Q: What does optB88-vdW give for a neutral Zr-on-Ga antisite in Zr4GaSnN2 (P-6m2) (32-atom cell, from the pure elements) (remark: doubtful: it includes the strain energy of another functional's geometry)?
A: The formation energy E_f is 1.7 eV.

Task: estimate the hybrid DFT (HSE06) result for a (1 0 0)-oriented surface of NiIn3 (P42/mnm, No. 136) (film thickness 16.9 Å).
Answer: E_vac − EF 4.2 eV

Q: What does r2SCAN+rVV10 give for Sr3MnSnO7 (I4mm) (remark: not the ground state)?
A: The net spin moment is 0.3 μB/atom.

Task: estimate the DFT-PBEsol result for a neutral vacant Pt site (Va_Pt) in V6PtGa (Pm-3, No. 200) (relative to the pure elements, supercell of 32 atoms).
Answer: formation energy E_f 5.1 eV